First-principles data

Q: What does LAK on r2SCAN geometries give for an O atom (neighbours In at 2.05 Å (which has 5 O), In at 2.09 Å (5 O), In at 2.18 Å (5 O); 2.56 Å from the defect) at an O vacancy holding one H (charge +1; as H on metal; the missing O was bonded to 3 In and 1 Ga; nearest metals Ga at 1.8 Å, In at 2.2 Å, In at 2.5 Å, In at 2.8 Å and In at 3.6 Å) in a-InGaZnO (In:Ga:Zn = 10:1:1) (remark: such values missed their lab check; a learned potential made the glass; the structure isn't a minimum in HSE06)?
A: The ¹⁷O NMR quadrupolar coupling parameter C_Q is 5.22 MHz and the quadrupole asymmetry parameter η is 0.84.

Q: What does LAK with a full core hole on r2SCAN geometries give for an O atom (neighbours Zn at 1.90 Å (which has 3 O), In at 2.10 Å (5 O), In at 2.10 Å (6 O)) in amorphous InGaZnO4 of low density (4.75 g/cm³) (defect-free, quenched sample 6, 1 eV broadening, energy scale calibrated to ZnO's measured peak) (remark: not checked against measurements; a learned potential made the glass)?
A: The X-ray absorption cross-section σ at O K-edge peak 1 of 3 is 1.37 Mb, the O K-edge absorption cross section at the 2nd of 3 peaks is 0.54 Mb and the σ$_{peak}$ (O K-edge XAS, peak 3 of 3) is 0.50 Mb.

Task: estimate the DFT-r2SCAN result for Be dopant on the Si sublattice at the C-core Lomer dislocation (pure edge) in carborundum (#216) (Burgers vector 1/2⟨110⟩, line along ⟨110⟩, glide plane (001), core structure: 5/7 ring, one defect per 12.3 Å of line) (remark: this method missed its lab check in Si; the crystal between the cell's cores is strongly sheared).
Answer: defect–dislocation binding energy at midgap E$_{F}$, q = 0 at the core and q = -1 in the bulk, positive for attraction 1.06 eV, defect–dislocation binding energy for q = 0, positive for attraction 1.75 eV, defect–dislocation binding energy for q = -1, positive for attraction 0.95 eV and defect–dislocation binding energy for q = -2, positive for attraction 0.96 eV

Q: What does transition-state theory with Eckart tunneling on r2SCAN-D4//ωB97X-D3(BJ) give for the gas-phase abstraction pathway from Al(C$_{2}$H$_{5}$)$_{3}$ + F to Al(CH$_{3}$CH)(C$_{2}$H$_{5}$)$_{2}$ + HF (remark: in ωB97M-V at 300 °C it's limited by collisions, so only an upper bound; overstated, as the saddle lies below the reactants; the pair may be trapped as a complex)?
A: The log₁₀ of the rate coefficient in cm³ molecule⁻¹ s⁻¹ at 100 °C in the high-pressure limit is -9.3, the log₁₀ of the rate coefficient in cm³ molecule⁻¹ s⁻¹ at 200 °C in the high-pressure limit is -9.2, the log₁₀ of the rate coefficient in cm³ molecule⁻¹ s⁻¹ at 300 °C in the high-pressure limit is -9.2 and the log₁₀ of the rate coefficient in cm³ molecule⁻¹ s⁻¹ at 400 °C in the high-pressure limit is -9.1.

Q: What does ωB97M-V/C-PCM//B3LYP-D4 give for the aqueous cleavage of the Si-N bond of Si(OH)$_{2}$F-NHSiH$_{3}$ (a cluster model of silicon nitride) by the HO$_{2}$⁻ anion with its O-O bond intact (plus 3 explicit H2O, etchant conc. 1 M, proceeding associatively) (remark: this method missed its lab check)?
A: The ΔG(separated reactants → reactant complex) at 25 °C is -25.2 kJ mol⁻¹, the relative Gibbs energy of TS1 (Si-O formation, 25 °C, separated reactants taken as zero) is -0.7 kJ mol⁻¹, the Gibbs energy change from the separated reactants to the first intermediate (adduct) at 25 °C is -22.9 kJ mol⁻¹, the Gibbs free energy of the second intermediate (adduct) relative to the separated reactants at 25 °C is 9.5 kJ mol⁻¹, the free energy of the third transition state (Si-N bond breaking) with respect to the isolated reactants at 25 °C is 10.4 kJ mol⁻¹ and the Gibbs free energy change from the separated reactants to the product complex at 25 °C is -44.5 kJ mol⁻¹.

Q: What does r2SCAN on HSE06 geometries give for Li on Ga's site in beta-Ga2O3 (C2/m) (charge +1, spin 3/2, on the Ga site with 4 O at a mean 1.84 Å, about Cs symmetry) (remark: the ground state is unsure)?
A: The net spin magnetization summed over all Ga sites is -0.06 electrons, the net spin magnetization summed over all Li sites is -0.01 electrons and the net spin magnetization summed over all O sites is 3.07 electrons.

Q: What does optB88-vdW//rev-vdW-DF2 give for the reaction Ni(tmeda)Cl2* → Ni(tmeda)Cl* + Cl* on Al-terminated Ni2Al3(10-11) (tmeda: tetramethylethylenediamine) (remark: this method puts whole depositions too far uphill)?
A: The reaction energy with each species adsorbed separately is -0.60 eV.

Q: What does r2SCAN+rVV10 give for a ferroelectric o-phase (Pca21) ZrO$_{2}$ (001) layer between two grounded Ti-terminated TiN (111) contacts (8 cation planes thick, rock-salt TiN strained to fit the film, abrupt single-domain model, polarization counted from cubic fluorite, with 1/2 O removed for each outermost cation at its top interface, polarized toward the top interface) (remark: not checked against measurements)?
A: The out-of-plane strain ε$_{33}$ at the film's midplane (reference: bulk at the same in-plane lattice) is 0.2 % and the mean bulk cation–anion polar displacement along the out-of-plane direction is 0.29 Å.

Task: estimate the DFT-PBEsol result for Sc,P-codoped polar orthorhombic Hf$_{0.5}$Zr$_{0.5}$O$_{2}$ (Pca2₁) with 3.12% Sc and 3.12% P on the cation sites (zero stress, single Hf$_{15}$Zr$_{15}$ScPO$_{64}$ SQS, lowest-energy unconstrained switching path found, 32 f.u. reversed) (remark: not checked against measurements).
Answer: energy barrier for polarization reversal 35.6 meV per formula unit

Task: estimate the ωB97M-V//ωB97X-D3(BJ) result for the gas-phase dissociation La(NH2)(NMe2)2⁻ → La(NMe2)2⁻ + NH2 (remark: not checked against measurements).
Answer: dissociation energy D_0 3.65 eV

Task: estimate the ωB97X-D3(BJ) result for the metathesis reaction SiF$_{4}$ + SiH(CH$_{3}$)$_{3}$ → SiHF$_{3}$ + SiF(CH$_{3}$)$_{3}$ in the gas phase.
Answer: S(TS) − S(separated reactants) at 298 K and 1 bar on the singlet spin surface -153.4 J/(mol K) and zero-point energy correction to the activation enthalpy from separated reactants (singlet pathway) 4.0 kJ mol⁻¹

Task: estimate the DFT-HSE06 result for a W–vacancy defect pair (W$_{\mathrm{Hf}}$–V$_{\mathrm{O}}$) in hafnium zirconate (#7) (polar orthorhombic phase, Hf and Zr in alternate (001) planes, charge -1, spin 1/2, on the O site with 1 Hf and 2 Zr at a mean 2.11 Å, about C1 symmetry, nucleus: Hf with 7 O at 2.04 to 2.25 Å, 3.43 Å from the atom with the most spin) (remark: hardly checked against measurements for such a metal; this charge is never the stable one; the ground state is unsure; the isotropic part lacks core polarization).
Answer: Hf-177 isotropic HFCC 17.3 MHz and ¹⁷⁷Hf dipolar HFC A$_{dip}$ (A∥ = A$_{iso}$ + 2A_dip) 0.42 MHz

Q: What does rev-vdW-DF2 give for AlH(CH3)2 adsorbed on Al-terminated RuAl(100) precovered with 14.9 Al per nm² (1.07 nm² cell) (remark: the layer is metastable)?
A: The net atoms-in-molecules (AIM) charge of the adsorbate is -0.19 e, the work function shift upon adsorption is 0.08 eV and the highest unscaled harmonic adsorbate frequency ω$_{max}$ is 3007 1/cm.

Task: estimate the RPBE on rescaled rev-vdW-DF2 geometries result for Al-terminated Al$_{3}$Ta(110) with one Ta atom 1.3 Å below the surface replaced by Pd (remark: the same calculation in rev-vdW-DF2 missed its lab check on pure metals).
Answer: formation energy of substitutional Pd on the Ta site (referenced to the elemental solids) 0.11 eV and seg. energy (ref. like site at depth 4.0 Å, negative favors this site) 0.15 eV

Task: estimate the rev-vdW-DF2 result for CH$_{2}$CHCHCH on Hf/N-terminated HfN(100).
Answer: shortest C–Hf bond length between adsorbate and surface 2.29 Å, max. C-H bond length (adsorbate) 1.11 Å and longest intra-adsorbate C-C bond length 1.47 Å

Task: estimate the binary-encounter-Bethe (BEB) theory on G0W0 levels//ωB97X-D3(BJ) result for gaseous Sn(vinyl)2 (name: divinyltin) (remark: not checked against measurements).
Answer: k$_{iz}$ (Maxwellian, T$_{e}$ = 2 eV) 8.8e-16 m³/s, k$_{iz}$ (Maxwellian, T$_{e}$ = 3 eV) 5.6e-15 m³/s, k$_{iz}$ (Maxwellian, T$_{e}$ = 5 eV) 2.9e-14 m³/s and k$_{iz}$ (Maxwellian, T$_{e}$ = 10 eV) 1.3e-13 m³/s